Calculations on a gain peak (mostly the O-H stretch of weakly hydrogen-bonded OH bonded to Si) in the infrared difference spectrum (after less before, reacting groups only, field normal to the surface, 20 cm-1 line width) of the step O-H* + (O)2Hf(C5H5)(NMe2)* → (O)3Hf(C5H5)* + HNMe2 (earlier: HfCp(NMe2)3 binds at O-H and loses NMe2 as HNMe2, then the grafted group loses NMe2 as HNMe2 to another O-H) on amorphous SiO2 surface carrying 4.1 × 10¹⁴ OH/cm² (cell covering 1.5 square nanometres) with r²SCAN+rVV10 (remark: such values missed their lab check in r2SCAN+rVV10; one small patch, and a learned potential made the glass; the product may have lower forms) yield a harmonic normal-mode frequency of 3803 cm⁻¹.
With DFT (PBEsol), we obtain for the band of the Hf-N stretch of NH2 bonded to Hf (the higher in wavenumber of 2 such; one mode per cell) at the reacting site after the step N-HfCl2(NH2)* + NH3 → N-HfCl(NH2)2* + HCl (earlier: HfCl4 binds at N-H and loses Cl as HCl, then NH3 replaces the grafted group's Cl with NH2, releasing HCl) on NH2/NH-terminated β-Si3N4(0001) (6.0 NH2 nm⁻², 6.0 NH nm⁻²) (cell covering 1.5 square nanometres) (remark: such values missed their lab check in r2SCAN+rVV10; the product may have lower forms; less sure, as it couples to atoms that were held) a harmonic normal-mode frequency of 535 cm⁻¹.
Calculations on the band of the bend of SiH bonded to three Si (2 modes per cell) at the reacting site after the step Cl* + H* → HCl(g) (at two top atoms that face each other across a trough (Ge-Cl and Ge-H)) on H-terminated Si(110) (apart from the reaction site) (cell covering 1.3 square nanometres) with rev-vdW-DF2 (remark: the product may have lower forms) yield a harmonic band position averaged over modes with intensities as weights of 596 cm⁻¹.